First-principles data

Within r²SCAN, a-Ge₀.₂₃S₀.₇₇ (remark: a learned potential made the glass) is found to have a static dielectric constant of 5.57. Within r2SCAN with HSE06's shift, a-As₀.₃₉S₀.₆₁ (remark: a learned potential made the glass) is found to have a refractive index at 1550 nm of 2.416. amorphous silicon aluminum oxynitride (Al/(Si+Al) = 0.14, N/(N+O) = 0.45) was studied in r2SCAN with HSE06's shift (remark: a learned potential made the glass), where its calculated Tauc gap equals 5.29 eV and its refractive index at 633 nm equals 1.727. a-Hf₀.₅₁La₀.₄₉O₁.₇₅₅ was studied in r2SCAN+rVV10 (remark: a learned potential made the glass), where its density equals 7.755 g/cm³, its Young's modulus equals 105 GPa, its mean coordination of the cations equals 6.58, its mean bond length equals 2.310 Å and its formation energy equals -3.77 eV/atom. a-Zr₀.₅₂Al₀.₂₂Ti₀.₁₄Sc₀.₁₂O₁.₈₃ was studied in r2SCAN with HSE06's shift (remark: a learned potential made the glass), where its calculated Tauc gap equals 4.42 eV and its refractive index at 633 nm equals 2.127. Within r2SCAN with HSE06's shift, a-Zr₀.₅Ti₀.₂₁Ta₀.₁₉Si₀.₁O₂.₀₉₅ (remark: a learned potential made the glass) is found to have a calculated Tauc gap of 4.51 eV and a refractive index at 633 nm of 2.115. amorphous Si51Al40B9 oxide was studied in r2SCAN+rVV10 (remark: a learned potential made the glass), where its density equals 2.435 g/cm³, its Young's modulus equals 78.8 GPa, its mean coordination of the cations equals 4.02, its mean bond length equals 1.671 Å and its formation energy equals -2.98 eV/atom. amorphous Sn52Si27In21 oxide was studied in r²SCAN (remark: a learned potential made the glass), where its static dielectric constant equals 11.6. Within r²SCAN, a-Si₀.₆₃₅Mg₀.₃₆₅O₁.₆₃₅ (remark: a learned potential made the glass) is found to have a formation energy of -2.915 eV/atom. amorphous Co80Hf20 was studied in r²SCAN (remark: a learned potential made the glass), where its density equals 10.74 g/cm³, its mean coordination equals 12.5, its mean bond length equals 2.632 Å and its formation energy equals -0.0582 eV/atom. a-Ge₀.₄₇Si₀.₁₅Te₀.₂₉S₀.₀₉ was studied in r2SCAN with HSE06's shift (remark: a learned potential made the glass), where its refractive index at 1550 nm equals 4.118. amorphous As47Sb11.5Se41.5 was studied in r2SCAN+D3 (remark: a learned potential made the glass), where its formation energy equals -0.0126 eV/atom. Within r²SCAN, amorphous Zn66Ga34 oxide (remark: a learned potential made the glass) is found to have a static dielectric constant of 11.8. a-Ge₀.₂₂Te₀.₅₉Se₀.₁₉ was studied in r2SCAN+rVV10 (remark: a learned potential made the glass), where its density equals 5.151 g/cm³, its Young's modulus equals 19.3 GPa, its mean coordination equals 2.53, its mean bond length equals 2.620 Å and its formation energy equals 0.00173 eV/atom. a-As₀.₃₆Se₀.₆₄ was studied in r2SCAN with HSE06's shift (remark: a learned potential made the glass; this method failed a lab check: Tauc gap, between like materials), where its calculated Tauc gap equals 1.55 eV. amorphous Zr63Hf17Sr13Al7 oxynitride with 25% N was studied in r2SCAN with HSE06's shift (remark: a learned potential made the glass), where its calculated Tauc gap equals 3.51 eV and its refractive index at 633 nm equals 2.282. Within r2SCAN+D3, a-Ga₀.₁₄Ge₀.₁₈As₀.₂₇Te₀.₃₃₆Se₀.₀₇₄ (remark: a learned potential made the glass) is found to have a formation energy of -0.0606 eV/atom. amorphous As35Ge9Se56 was studied in r2SCAN with HSE06's shift (remark: a learned potential made the glass), where its refractive index at 1550 nm equals 2.772. Within r2SCAN with HSE06's shift, a-La₀.₆₃Zr₀.₁₆Hf₀.₁₂Ti₀.₀₉O₁.₆₈₅ (remark: a learned potential made the glass) is found to have a calculated Tauc gap of 4.72 eV and a refractive index at 633 nm of 2.096. amorphous Fe₀.₃₇Co₀.₂₆Cr₀.₁B₀.₂₇ alloy was studied in r²SCAN (remark: a learned potential made the glass), where its density equals 7.404 g/cm³, its mean coordination equals 12.0, its mean bond length equals 2.411 Å and its formation energy equals 0.0331 eV/atom. Within r2SCAN+rVV10, a-Ti₀.₆₇Ge₀.₃₃O₂ (remark: a learned potential made the glass) is found to have a density of 3.840 g/cm³, a Young's modulus of 78.0 GPa, a mean coordination of the cations of 4.96, a mean bond length of 1.877 Å and a formation energy of -2.75 eV/atom. Within r²SCAN, a-In₀.₅Sn₀.₂₉Al₀.₂₁O₁.₆₄₅ (remark: a learned potential made the glass) is found to have a static dielectric constant of 14.3. a-Ge₀.₂₄As₀.₃Se₀.₂S₀.₂₆ was studied in r²SCAN (remark: a learned potential made the glass), where its static dielectric constant equals 11.5. amorphous aluminum silicon zirconium boron oxynitride (Si/(Al+Si+Zr+B) = 0.38, Zr/(Al+Si+Zr+B) = 0.1, B/(Al+Si+Zr+B) = 0.09, N/(N+O) = 0.16) was studied in r2SCAN+rVV10 (remark: a learned potential made the glass), where its density equals 3.043 g/cm³, its Young's modulus equals 116 GPa, its mean coordination of the cations equals 4.32, its mean bond length equals 1.778 Å and its formation energy equals -2.73 eV/atom. Within r2SCAN with HSE06's shift, a-Hf₀.₆₂Sr₀.₃₈O₁.₆₂ (remark: a learned potential made the glass) is found to have a calculated Tauc gap of 5.45 eV and a refractive index at 633 nm of 1.952. amorphous silicon aluminum yttrium oxynitride (Al/(Si+Al+Y) = 0.24, Y/(Si+Al+Y) = 0.09, N/(N+O) = 0.22) was studied in r²SCAN (remark: a learned potential made the glass), where its static dielectric constant equals 7.00. Within r²SCAN, amorphous Fe₀.₇Zr₀.₀₅Si₀.₂P₀.₀₅ alloy (remark: a learned potential made the glass) is found to have a density of 6.824 g/cm³, a mean coordination of 12.3, a mean bond length of 2.598 Å and a formation energy of -0.152 eV/atom. amorphous Si63Al27B10 oxide was studied in r²SCAN (remark: a learned potential made the glass), where its static dielectric constant equals 4.76. amorphous Ge42S58 was studied in r2SCAN+rVV10 (remark: a learned potential made the glass), where its density equals 3.242 g/cm³, its Young's modulus equals 25.8 GPa, its mean coordination equals 2.80, its mean bond length equals 2.288 Å and its formation energy equals -0.231 eV/atom. Within r2SCAN+rVV10, amorphous Ti63Si24La13 oxide (remark: a learned potential made the glass) is found to have a density of 3.911 g/cm³, a Young's modulus of 91.8 GPa, a mean coordination of the cations of 5.43, a mean bond length of 1.991 Å and a formation energy of -3.28 eV/atom. Within r²SCAN, a-In₀.₁₇Ag₀.₀₅As₀.₂₁Se₀.₅₇ (remark: a learned potential made the glass) is found to have a static dielectric constant of 16.8. amorphous Fe₀.₇₂Cr₀.₀₆Si₀.₀₆B₀.₁₆ alloy was studied in r²SCAN (remark: a learned potential made the glass), where its density equals 7.120 g/cm³, its mean coordination equals 12.1, its mean bond length equals 2.497 Å and its formation energy equals 0.0297 eV/atom.